First-principles data

We ran rev-vdW-DF2 on isolated Hf_ad on θ-TaN(0001) (clean, Ta termination) and found that its distance to the nearest Ta atom (at the easiest hop's saddle) is 2.74 Å, its height above the clean surface's outermost atom (at the easiest hop's saddle) is 2.21 Å, its Bader charge (at the easiest hop's saddle) is 0.36 e and its magnitude of its Hirshfeld spin moment (at the easiest hop's saddle) is 0.71 μB.